| compound | system | theory | Ir-S distance [Å] |
|---|---|---|---|
| gaseous IrS⁻ | triplet, anion of: iridium monosulfide | ωB97X-D3(BJ) | 2.073 |